DFT results

TASK predicts that an As vacancy near the interface of HfO2 on GaAs(110) (3.1 Å into the GaAs from interface 1, the upper (110) face of GaAs against HfO2, at a site bonded to 4 Ga) (remark: one site in one model; the defect moves or rebonds away from this site; not converged with the cell's size; the same calculation in HSE06 missed its lab check) has a defect effective U parameter centered on charge state -2 of -1.00 eV.
PBEsol on HSE06 geometries predicts that Al on Si's site next to interstitial K in alpha-quartz SiO2 [P3221] (charge +1, spin 1/2, about C1 symmetry, nucleus: K with 8 O at 2.42 to 3.09 Å, part of the defect, 3.24 Å from the atom with the most spin) (remark: HSE06, which gave the structure, may spread the hole too far; the isotropic part lacks core polarization) has a Fermi contact hyperfine coupling of ³⁹K of -0.28 MHz and an anisotropic ³⁹K hyperfine constant b (A∥ = a + 2b) of 0.05 MHz.
BEEF-vdW on rev-vdW-DF2 geometries gives an ordered monolayer of the carboxylic acid C7H5F9O2 (R-COOH → RCOO* + ½ H2, R = 1H,1H,2H,2H-perfluorohexyl) on clean Mo(110) single-crystal surface (1-molecule cell, 2.38 molecules/nm²) (remark: this kind of calculation missed its lab check; such changes were mostly too negative; a carboxylate has bent over, and binds through its carbon too) a ΔΦ of 0.56 eV.
r2SCAN gives an O atom (bonded to 2 In and 2 Zn; 3.15 Å from the defect) at an O vacancy with one H 2.3 Å away (charge -1; as H on metal; the missing O was bonded to 2 In and 1 Zn; the metals nearest to the vacant site are In at 1.6 Å, In at 1.8 Å, Zn at 2.3 Å, Zn at 2.8 Å and Zn at 3.3 Å) in amorphous In-Ga-Zn-O (In:Ga:Zn = 2:1:2) (remark: such values missed their lab check; a learned potential made the glass; metals trap two of the electrons, and in HSE06 such forms are almost never as stable as charge +1) a C_Q (e²qQ/h) of ¹⁷O of 4.21 MHz and a η (EFG) of 0.55.
rev-vdW-DF2//r2SCAN+rVV10 gives the etch step Cl2(g) → Cl (held as an anion, near the surface but with no covalent bond to it) + Cl (on the site's own Si and its neighbour Ge), with the surface's Si-Ge parted (the first reaction of Cl2 near the Si-Ge back bond of (*Ge)2(*GeCl)SiCl; Ge in place of three of the site's Si neighbours) on (2×1) Si(100) with one chlorine atom chemisorbed on each atom of the surface dimers (1.18 nm² surface cell) (remark: r2SCAN+rVV10 missed its lab check on barriers; another bond may react more easily) an E_act (adsorbed reactants → TS) of 0.47 eV, a transition-state energy relative to the separated reactants of 0.26 eV, a reverse activation barrier of 0.44 eV and an effective barrier (largest energy rise from an earlier to a later state along the pathway) of 0.47 eV.
harmonic transition-state theory on r2SCAN+rVV10//rev-vdW-DF2 gives the decomposition of CH3OH* to CH2OH* + H* over Ir(211) in the presence of coadsorbed cyclopentadienyl (Cp) at 1.6 nm⁻² (surface cell area 1.82 nm²) (remark: the same calculation in rev-vdW-DF2 missed its lab check on clean surfaces' barriers) a log10 k_f(200 °C) in s⁻¹ of 9.2, a log10 k_f(300 °C) in s⁻¹ of 9.8, a log10 k_f(400 °C) in s⁻¹ of 10.3, a lg(k_rev/s⁻¹) at 300 °C, site-normalised, unit coverages of 1.8 and a base-10 logarithm of the reaction probability per incident gas molecule at 300 °C, if not blocked by the layer of 0.0.
r2SCAN gives O interstitial near the amorphous SiO2/amorphous InGaZnO4 interface (depth 5.1 Å in amorphous InGaZnO4 measured from interface 1, 1 O bonds in the +2 charge state, 1 Ga + 1 In + 1 Zn bonds in the 0 charge state) (remark: one site in one model; a metastable level in HSE06; the glass itself may hold the carrier; includes a wider rearrangement of the stack; the defect moves or rebonds away from this site; its depth differs with its charge; the same calculation in HSE06 missed its lab check) a (+1/0) charge transition level above the a-InGaZnO4 VBM of 0.46 eV.
harmonic transition-state theory on optB88-vdW//rev-vdW-DF2 gives the step 1,3-cyclohexadiene* → cyclo[CH2CHCHCHCHCH]* + H* on Rh(111) bearing a precoverage of 3.0 CH2CHCH2 per nm² (1.01 nm² cell, chd: 1,3-cyclohexadiene) (remark: the same calculation in rev-vdW-DF2 missed its lab check on clean surfaces' barriers; the layer rearranges into a higher form than its reference, and a lower one may exist; the barrier may be too high, as the path starts above the reactants' lowest state; may be too fast, as any rise to the separated fragments isn't counted) a log10 k_f(200 °C) in s⁻¹ of 9.8, a log10 k_f(300 °C) in s⁻¹ of 10.4 and a log10 k_f(400 °C) in s⁻¹ of 10.8.
r2SCAN+rVV10 gives wurtzite GaN with Mg on 16.7% of the cation sites and Sn on 16.7% of the cation sites (stress-free, one quasi-random Ga32Mg8Sn8N48 cell, uniform polarization reversal through the layered hexagonal structure) a mean anion displacement relative to the cations of 1.280 angstrom and an anion effective charge Z_eff averaged over its displacement of -2.98 e.
r2SCAN with HSE06 band edges predicts that interstitial Ar in GaAl3P4 [P-43m] (an ordered alloy) (remark: the carriers may be the host's own; a lower state may be missing) has a most positive stable charge state of 2 e and a lower limit of the stable charge states of 0.00 e.
B2GP-PLYP-D3(BJ)//ωB97X-D3(BJ) predicts that the gas-phase dissociative ionization e⁻ + VCl3(NEt2) → VCl2(NEt2)⁺ + Cl + 2 e⁻ (remark: not checked against measurements; spin-contaminated; an electronic state is unsure) has a thermochemical threshold at 0 K of 11.24 eV.
LAK on r2SCAN geometries gives an O atom (bonded to 3 Ga; 3.12 Å from the defect) at interstitial H (charge +1; as a hydroxyl; nearest metals Ga at 2.4 Å, In at 2.6 Å, In at 2.6 Å, In at 2.7 Å and In at 2.9 Å) in indium gallium oxide (amorphous, 1 In per 1 Ga) (remark: such values missed their lab check; a learned potential made the glass) a C_Q (e²qQ/h) of ¹⁷O of 4.66 MHz.
ωB97M-V//ωB97X-D3(BJ) predicts that the gas-phase dissociative ionization e⁻ + GaCl2(hfac) → GaCl(hfac) + Cl⁺ + 2 e⁻ (hfac: hexafluoroacetylacetonato) (remark: not checked against measurements) has a thermochemical threshold at 0 K of 17.37 eV.
r2SCAN+rVV10 predicts that a short-circuited Ru(0001)/wurtzite AlN(0001)/Ru(0001) capacitor (8 cation planes thick, hcp Ru strained to fit the film, abrupt single-domain model, with 1/3 H added for each outermost cation at its top interface, polarized away from the top interface, planes counted from the interface that the polarization points away from) (remark: not checked against measurements) has a mean QTAIM charge of the cations in cation plane 7 of 2.40 e and a mean QTAIM charge of the cations in cation plane 8 of 2.28 e.
r2SCAN+rVV10 gives Hf0.5Zr0.5O2 with the tetragonal P42/nmc structure (in-plane lattice fixed to the polar phase's (011) plane at 0% biaxial strain, most stable orientation of this phase, one Hf16Zr16O64 special quasirandom structure) an average bond length l_av of Hf of 2.134 angstrom.
RPBE on r2SCAN geometries gives Sc migration by the vacancy mechanism in TaSi2 [P6222] (on Ta's site, paired with a vacancy of Ta) (remark: the same calculation in r2SCAN missed its lab check; an upper bound) an activation energy of diffusion at a fixed vacancy concentration of 5.31 eV.
r2SCAN predicts that the W-Y pair (W_Hf–Y_Zr) in ordered Hf0.5Zr0.5O2 [Pc] (ordered alloy, lowest-energy configuration for each charge state) (remark: not checked against measurements) has a P_min (q = +1, E_F at VBM), lowest principal value of the elastic dipole tensor P_ij (P > 0 for expansion) of -0.5 eV, an intermediate principal value of the force dipole tensor (elastic dipole, positive for dilation of the crystal) in the +1 charge state, E_F at the valence band top of 3.0 eV and a largest principal value of the elastic dipole tensor in charge state +1 with the Fermi level at the VBM (positive for lattice expansion) of 7.8 eV.
r2SCAN gives an O atom (bonded to 2 In and 1 Zn; 3.21 Å from the defect) at an O vacancy with one H 2.2 Å away (charge -1; as H on metal; the missing O was bonded to 2 In and 1 Ga; the metals nearest to the vacant site are In at 1.4 Å, In at 1.9 Å, Ga at 2.9 Å, Zn at 3.0 Å and Ga at 3.1 Å) in low-density amorphous InGaZnO4 (5.53 g/cm³) (remark: such values missed their lab check; a learned potential made the glass; it may ionize in a larger cell; metals trap two of the electrons, and in HSE06 such forms are almost never as stable as charge +1) a C_Q (e²qQ/h) of ¹⁷O of 4.63 MHz and a η (EFG) of 0.54.
HSE06 predicts that the Mg-Mn pair (Mg_Ga–Mn_Ga) in Ga1 N1 (charge q = +1, electron spin 1, symmetry ≈ Cs) has a total spin population on the Ga atoms of 0.10 electrons, a total spin population on the Mg atoms of 0.00 electrons, a total spin population on the Mn atoms of 2.21 electrons and a total spin population on the N atoms of -0.31 electrons.
HSE06 on r2SCAN+rVV10 geometries gives polar orthorhombic (Pca21) ZrO2 with Zn on 3.12% of the cation sites and compensating vacancies on 1.56% of the O sites ((111) film at -2% biaxial strain, one quasi-random Zr31ZnO63 cell, lowest unconstrained path found for polarization reversal in 32 formula units) a computed VBM–CBM gap (at the transition state) of 5.15 eV.
RPBE predicts that Re diffusion along the coincidence interface of Ru(0001) with Ti-terminated TiN(111) (matched at 16:13 surface cells, rotated by 13.9°, TiN strained by 0.3% and 0.3%) (remark: the same calculation in r2SCAN missed its lab check; an idealized interface) has an activation enthalpy of diffusion in the [2-1-10] direction, including any defect formation enthalpy of 4.28 eV, an activation enthalpy of diffusion in the [01-10] direction, including any defect formation enthalpy of 4.28 eV, a minimum activation energy over directions, referenced to bulk diffusion of -0.66 eV and a Q_gb − Q_v + E_seg (minimum over directions, E_seg < 0 for segregation) of -0.71 eV.
rev-vdW-DF2 predicts that SiH2I2* → SiHI2* + H* on δ-Ni2Si(100) (b < a < c), Ni-terminated, 5.7 I nm⁻² precoverage (surface cell area 1.05 nm²) has a Si–H distance in the transition state, breaking bond of 2.79 angstrom, a modulus of the imaginary harmonic frequency of the transition structure on a rigid slab of 407 cm^-1, a Bader charge on the adsorbate in the transition state (net) of -0.15 e and a zero-point vibrational energy correction to the forward reaction barrier of -0.06 eV.
HSE06 gives the Si-Si pair (Si_Zr–Si_Zr) in monoclinic ZrO2 (minimum-energy configuration at every charge state) (remark: the supercell may bias an open shell's anisotropy; not checked against measurements) a (+1/0) charge transition level above the VBM at -1.5% hydrostatic volume change of 0.913 eV, a (+1/0) charge transition level above the VBM at +1.5% hydrostatic volume change of 0.947 eV, a (+1/0) charge transition level above the VBM at -2% biaxial strain in the (001) plane of 0.855 eV, a (+1/0) charge transition level above the VBM at +2% biaxial strain in the (001) plane of 1.050 eV, a thermodynamic transition level ε(+1/0) relative to the valence band maximum, uniaxial stress along [100] giving -1% strain of 0.917 eV and a thermodynamic transition level ε(+1/0) relative to the valence band maximum, uniaxial stress along [100] giving +1% strain of 0.926 eV.
rev-vdW-DF2//r2SCAN+rVV10 predicts that the reaction OH* → O* + H* (ligand's decomposition on a metal; following H2O → OH* + H) on bare Pt(111) facet (1.07 nm² surface cell) (remark: not checked against measurements; its electronic state is in doubt) has a reaction energy of 0.29 eV and a ΔE_r (product at best site found) of 0.03 eV.